Simulation summary

- orthorhombic K<sub>2</sub>PtS<sub>2</sub> (Cmc2<sub>1</sub>), at 2 gigapascals: r2SCAN distance from potassium to the furthest atom in its first coordination sphere 4.120 Å, volume change -4.686 %
- orthorhombic K<sub>2</sub>Li<sub>4</sub>BiSb (Pmm2), -2.25% uniaxial deformation along [001]: HSE06 distance from potassium to the furthest atom in its first coordination sphere 3.877 Å, avg. transverse strain ε<sub>T</sub> 0.626 %